Calculations on monoclinic ZrO₂, space group P21/c, doped with gadolinium (6.25% of cation sites) and containing 1.56% compensating oxygen vacancies (polar-phase (001) in-plane lattice, ε∥ = +1%, this phase in its lowest-energy epitaxial orientation, single quasirandom Zr₃₀Gd₂O₆₃ supercell) with r2SCAN+rVV10 yield a mean Born charge of gadolinium of 3.97 e, a mean Born charge of zirconium of 5.26 e and a mean Born charge of oxygen of -2.63 e.

With r2SCAN+rVV10, we obtain for Gd,F-codoped monoclinic ZrO₂ (P21/c) with Gd on 6.25% of cation sites and F on 3.12% of anion sites (fully relaxed, single Zr₃₀Gd₂O₆₂F₂ SQS) a mean Born charge of gadolinium of 3.98 e, a mean Born charge of zirconium of 5.28 e, a mean Born charge of oxygen of -2.63 e and a mean Born charge of fluorine of -1.54 e.

Calculations on ZrO₂ in the monoclinic P21/c phase with cation-site fractions of 12.5% Gd and 6.25% Si and a compensating O-site vacancy fraction of 3.12% (fully relaxed, single Zr₂₆Gd₄Si₂O₆₂ SQS) with r2SCAN+rVV10 yield a mean Born charge of gadolinium of 4.01 e, a mean Born charge of zirconium of 5.20 e, a mean Born charge of silicon of 3.85 e and a mean Born charge of oxygen of -2.56 e.

Calculations on HfO₂ in the tetragonal P42/nmc structure with Gd replacing 3.12% of the cations and F replacing 1.56% of the anions (fully relaxed, single Hf₃₁GdO₆₃F SQS) with r2SCAN+rVV10 (remark: the cell is held, and may deform if free) yield a mean Born charge of gadolinium of 4.04 e, a mean Born charge of hafnium of 5.26 e, a mean Born charge of oxygen of -2.62 e and a mean Born charge of fluorine of -1.61 e.

With r2SCAN+rVV10, we obtain for gadolinium-doped tetragonal ZrO₂ (space group P42/nmc) with Gd on 12.5% of its cation sites and compensating vacancies on 3.12% of its O sites (fully relaxed, single Zr₂₈Gd₄O₆₂ SQS) (remark: the cell is held, and may deform if free) a mean Born charge of gadolinium of 4.06 e, a mean Born charge of zirconium of 5.39 e and a mean Born charge of oxygen of -2.70 e.

With r2SCAN+rVV10, we obtain for monoclinic Hf₀.₅Zr₀.₅O₂, space group P21/c, doped with gadolinium (6.25% of cation sites) and containing 1.56% compensating oxygen vacancies (polar-phase (001) in-plane lattice, ε∥ = -1%, this phase in its lowest-energy epitaxial orientation, single quasirandom Hf₁₅Zr₁₅Gd₂O₆₃ supercell) a mean Born charge of gadolinium of 3.96 e, a mean Born charge of hafnium of 5.15 e, a mean Born charge of zirconium of 5.23 e and a mean Born charge of oxygen of -2.60 e.

With r2SCAN+rVV10, we obtain for polar Pca2₁ Hf₀.₅Zr₀.₅O₂ containing Gd on 12.5% of cation sites together with compensating O-site vacancies on 3.12% of O sites ((001) film, -2% biaxial strain, one Hf₁₄Zr₁₄Gd₄O₆₂ SQS) a mean Born charge of gadolinium of 4.02 e, a mean Born charge of hafnium of 5.18 e, a mean Born charge of zirconium of 5.29 e and a mean Born charge of oxygen of -2.62 e.

With r2SCAN+rVV10, we obtain for polar Pca2₁ Hf₀.₅Zr₀.₅O₂ containing Gd on 12.5% of cation sites together with compensating O-site vacancies on 3.12% of O sites (fully relaxed, single Hf₁₄Zr₁₄Gd₄O₆₂ SQS) a mean Born charge of gadolinium of 4.01 e, a mean Born charge of hafnium of 5.17 e, a mean Born charge of zirconium of 5.28 e and a mean Born charge of oxygen of -2.62 e.

Calculations on Gd,F-codoped monoclinic ZrO₂ (P21/c) with Gd on 12.5% of cation sites and F on 6.25% of anion sites (fully relaxed, single Zr₂₈Gd₄O₆₀F₄ SQS) with r2SCAN+rVV10 yield a mean Born charge of gadolinium of 3.98 e, a mean Born charge of zirconium of 5.24 e, a mean Born charge of oxygen of -2.61 e and a mean Born charge of fluorine of -1.53 e.

With r2SCAN+rVV10, we obtain for polar Pca2₁ Hf₀.₅Zr₀.₅O₂ containing Gd on 6.25% of cation sites together with compensating O-site vacancies on 1.56% of O sites (fully relaxed, single Hf₁₅Zr₁₅Gd₂O₆₃ SQS) a mean Born charge of gadolinium of 4.03 e, a mean Born charge of hafnium of 5.22 e, a mean Born charge of zirconium of 5.29 e and a mean Born charge of oxygen of -2.63 e.

With r2SCAN+rVV10, we obtain for ZrO₂ in the monoclinic P21/c phase with cation-site fractions of 6.25% Gd and 3.12% Ce and a compensating O-site vacancy fraction of 1.56% (fully relaxed, single Zr₂₉Gd₂CeO₆₃ SQS) a mean Born charge of gadolinium of 4.02 e, a mean Born charge of zirconium of 5.29 e, a mean Born charge of cerium of 5.47 e and a mean Born charge of oxygen of -2.65 e.

With r2SCAN+rVV10, we obtain for polar orthorhombic (Pca21) HfO2 with Gd on 6.25% of the cation sites and compensating vacancies on 1.56% of the O sites ((111) film at 0% biaxial strain, one quasi-random Hf30Gd2O63 cell) a mean Born charge of gadolinium of 4.02 e, a mean Born charge of hafnium of 5.17 e and a mean Born charge of oxygen of -2.59 e.

With r2SCAN+rVV10, we obtain for Gd-Nb co-doped m-ZrO₂ (P21/c), 12.5 cat% Gd and 12.5 cat% Nb (fully relaxed, single Zr₂₄Gd₄Nb₄O₆₄ SQS) a mean Born charge of gadolinium of 4.01 e, a mean Born charge of zirconium of 5.35 e, a mean Born charge of niobium of 6.32 e and a mean Born charge of oxygen of -2.65 e.

Calculations on tetragonal (P42/nmc) HfO2 with Gd on 6.25% of the cation sites, Ce on 3.12% of the cation sites and compensating vacancies on 1.56% of the O sites (stress-free, one quasi-random Hf29Gd2CeO63 cell) with r2SCAN+rVV10 (remark: the tetragonal cell is distorted, and is tetragonal only on average; the cell is held, and may deform if free) yield a mean Born charge of gadolinium of 4.03 e, a mean Born charge of hafnium of 5.24 e, a mean Born charge of cerium of 5.26 e and a mean Born charge of oxygen of -2.62 e.

Calculations on HfO₂ in the polar orthorhombic Pca2_1 structure with Gd replacing 12.5% and Si replacing 6.25% of the cations, charge-balanced by vacancies on 3.12% of the O sites (fully relaxed, single Hf₂₆Gd₄Si₂O₆₂ SQS) with r2SCAN+rVV10 (remark: the polar phase is strongly distorted) yield a mean Born charge of gadolinium of 4.01 e, a mean Born charge of hafnium of 5.13 e, a mean Born charge of silicon of 3.68 e and a mean Born charge of oxygen of -2.53 e.

With r2SCAN+rVV10, we obtain for HfO₂ in the monoclinic P21/c phase with cation-site fractions of 6.25% Gd and 6.25% Sc and a compensating O-site vacancy fraction of 3.12% (fully relaxed, single Hf₂₈Gd₂Sc₂O₆₂ SQS) a mean Born charge of gadolinium of 3.98 e, a mean Born charge of hafnium of 5.07 e, a mean Born charge of scandium of 3.86 e and a mean Born charge of oxygen of -2.54 e.